Computed values

rVV10 predicts that Mn2AlGa in P4/mmm has a DOS within ~0.4 eV of EF of 0.579 states/eV per atom, a spin polarization near the Fermi level of -33.50 %, a maximum local spin moment of 2.396 Bohr magnetons, a MAE per atom (> 0 for easy axis) of 0.168 meV atom⁻¹, a MAE per unit volume (positive for easy-axis anisotropy) of 2.024 MJ/m³ and a μ_orb of the most magnetic element of 0.026 Bohr magnetons.
MS-B86bl predicts that ZrNiGe in Pnma, orthorhombic has a DOS within ~0.4 eV of EF of 0.461 states/eV per atom.
LDA+SOC gives Sc2Ru3Co in R-3m, rhombohedral a DOS within ~0.4 eV of EF of 1.144 states/eV per atom, a maximum local spin moment of 0.365 Bohr magnetons and a largest single-atom μ_orb (magnitude) of 0.049 Bohr magnetons.
GGA-PBEsol gives VW3 in Immm, orthorhombic a DOS within ~0.4 eV of EF of 0.456 states/eV per atom.
r²SCAN predicts that MnNi5 in Amm2, orthorhombic has a DOS within ~0.4 eV of EF of 0.939 states/eV per atom, a spin polarization near the Fermi level of -65.34 % and a maximum local spin moment of 3.599 Bohr magnetons.
r²SCAN gives D0a Cu3Al a DOS within ~0.4 eV of EF of 0.293 states/eV per atom.
mBEEF gives LaNiGe2 in Cmcm, orthorhombic a DOS within ~0.4 eV of EF of 0.431 states/eV per atom.
HSE12+SOC gives Hf4AgHgN2 in P-6m2, hexagonal ((1+1) SL) a DOS within ~0.4 eV of EF of 0.269 states/eV per atom.
vdW-DF-C09 predicts that MoAs2 in Cmc21, orthorhombic has a DOS within ~0.4 eV of EF of 0.275 states/eV per atom.
DFT-LDA predicts that ZrTi2NiSi4 in Pm, monoclinic has a DOS within ~0.4 eV of EF of 0.592 states/eV per atom.
r²SCAN predicts that Sr2Zn2In4SnPb in P4mm (2 + 2 superlattice) (remark: doubtful: the k-mesh, or the interpolation on it, may be too coarse) has a DOS within ~0.4 eV of EF of 0.260 states/eV per atom.
GGA-PBEsol gives ordered In2Te0.5S0.5 in Amm2, orthorhombic a DOS within ~0.4 eV of EF of 0.361 states/eV per atom.